Simulation summary

compound, system, theory, remark, net growth per cycle of ruthenium at a deposition temperature of 100 °C [atoms/nm²]
"thermal ALD of Ru on Ru(0001) from Ru3(CO)12, then (CH3)3CNH2", "doses: 10 Pa for 2 s then 100 Pa for 10 s, with 5 s purges", a mean-field microkinetic model on rev-vdW-DF2 (worse than guessing on published processes), "this model missed its lab check; the model has no sink for the precursor's carbon, so any that stays limits growth; unlimited, CVD-like growth from an endless supply of gas, with solid C favoured; not yet steady", 1.3